SbB2NAs2 [#44]
functional: GAM
density of states N(E) averaged over approximately EF ± 0.2 eV: 0.275 states/eV per atom